First-principles data

Formula, Symmetry, Case, Functional, Result
rhombohedral BaPbF4, No. 166, -, PBEsol, mean electron effective mass 0.62 m_e
rhombohedral Ag3Cu2NiSn2, No. 160, pressurized to 4 GPa, LDA, density of states within about 0.2 eV of the Fermi level 0.347 states/eV per atom
orthorhombic InGa2As3, No. 44, "(010) plane strained biaxially by +1%, remaining dimensions unchanged", GFN1-xTB (tight binding), "energy relative to the unstrained cell 2.076 meV/atom; mean in-plane stress, positive in tension 1.334 GPa"
GaAl2Sb2As, Imm2, +1% biaxial strain in the (001) plane, PW91, "energy relative to the unstrained cell 1.454 meV/atom; mean in-plane stress, positive in tension 0.824 GPa"